Calculated properties

PET-OMat-S (machine-learned potential) gives TiCo2CuAl2 (space group Amm2) (remark: without LO-TO splitting) a highest Γ-point phonon frequency of 331 cm^-1.

DFT (r2SCAN) predicts that Ta2Re7 (space group P-3m1) has a mass per unit volume of 19.92 g/cm^3, an average nearest-neighbor distance of 2.670 angstrom, a lattice parameter a of 4.429 angstrom, a unit-cell parameter c of 8.172 angstrom and an average distance from the Ta site to its 8 nearest neighbors of 2.700 angstrom.

v2-sregTM predicts that cesium hexachlorouranate(IV) (space group P-3m1) has a net magnetic moment μ of 0.22 μB per atom.

PET-MAD-S 1.6 (machine-learned potential) predicts that TaTiRu2 (space group Pmma) (+0.5% biaxial strain in the (010) plane) has a cell volume per atom of 15.5 A^3/atom.

r2SCAN+D3(BJ) gives SnW2O8 (space group P-3m1) a calculated E_g of 4.60 eV.

DFT (PBEsol) gives BeHg4Se5 (space group I-4) (-0.8% biaxial strain in the (100) plane) an elastic strain energy of 0.616 meV/atom and an average in-plane stress (σ_xx + σ_yy)/2 (tensile > 0) of -0.475 GPa.

DFT (r2SCAN) predicts that V3RhPt4 (space group Amm2) (at 16 GPa) has a cell volume per atom of 13.4 A^3/atom.

DFT (LDA) predicts that Sr4Au3Sn (space group Pmm2) has a calculated E_g of 0.00 eV.

DFT (PBEsol) predicts that KB2BiO6 (space group R-3) has a bulk modulus of 52 GPa.

DFT (r2SCAN) predicts that V2PdAuS4 (space group P-3m1) has a cell volume per atom of 16.4 A^3/atom.

DFT (LDA) predicts that Al2GeSe (space group I-42d) (-0.8% biaxial strain in the (001) plane) has an electron effective mass of 0.33 m0.

PET-OMat-S (machine-learned potential) predicts that MgNi2Te3 (space group P6322) (+0.8% biaxial strain in the (0001) plane) has an elastic strain energy of 0.849 meV/atom and an average in-plane stress (σ_xx + σ_yy)/2 (tensile > 0) of 0.827 GPa.